Calculated properties

Formula	Space group	Theory	Mean Zr Bader volume [Å3]	Mean Ni Bader volume [Å3]	Mean Sb Bader volume [Å3]
ZrNiSb	F-43m	DFT (r2SCAN)	15.2	15.3	26.7